Computed values

Crystal	Space group	Functional	Calculated smallest direct gap [eV]
orthorhombic TiSi2O6	C222, #21	HSEsol	6.074